r2SCAN+rVV10 predicts that a neutral Ga atom on Si's site in H-saturated Si(001)-(2×1) surface (slab area 2.36 nm² per cell) has a Hirshfeld charge of the Ga atom (in the top atomic layer) of 0.07 e, a Hirshfeld charge of the Ga atom (in the third atomic layer (between the dimer rows)) of 0.01 e, a Hirshfeld charge of the Ga atom (in the third atomic layer (under a dimer row)) of -0.01 e, a Hirshfeld charge of the Ga atom (in the fourth atomic layer (under a dimer row)) of -0.01 e, a Hirshfeld charge of the Ga atom (in the sixth atomic layer) of -0.01 e and a Hirshfeld charge of the Ga atom (in the top atomic layer, without that site's H) of 0.13 e.